Simulation summary

Within r²SCAN, the (0001) surface of ZrNF in R-3m is found to have a surface energy γ of 0.45 J/m^2. The (0001) facet of Bi<sub>3</sub>Te<sub>4</sub> in No. 166 was studied in r2SCAN+D4, where its surface energy γ equals 0.14 J/m^2. Within r2SCAN+rVV10, the (101) facet of CaBaSb<sub>3</sub> in No. 52 is found to have a surface energy γ of 0.52 J/m^2. The (11-24) facet of Ga<sub>2</sub>Ag<sub>2</sub>ZrHf in No. 187 was studied in r²SCAN, where its surface energy γ equals 1.57 J/m^2. Within r²SCAN, the (20-21) facet of Al<sub>2</sub>MnSi in No. 194 is found to have a surface energy γ of 1.54 J/m^2. The (110) facet of Sc<sub>5</sub>Te<sub>2</sub> in No. 63 was studied in r2SCAN+rVV10, where its surface energy γ equals 1.07 J/m^2. Within r2SCAN+rVV10, the (311) facet of B1 PbS is found to have a surface energy γ of 0.48 J/m^2. The (112) facet of VHfSi in No. 129 was studied in r²SCAN, where its surface energy γ equals 2.58 J/m^2. Within r²SCAN, the (1-10) facet of Ca<sub>16</sub>Ge<sub>15</sub>SiO<sub>48</sub> in No. 2 is found to have a surface energy γ of 1.34 J/m^2. The (110) facet of Sn<sub>3</sub>Pb in No. 115 was studied in r2SCAN+rVV10, where its surface energy γ equals 0.66 J/m^2. Within r²SCAN, the (10-12) facet of AuCeGe in No. 186 is found to have a surface energy γ of 1.07 J/m^2. The (011) surface of Pd4InSb in Pnma was studied in r²SCAN, where its surface energy γ equals 1.03 J/m^2.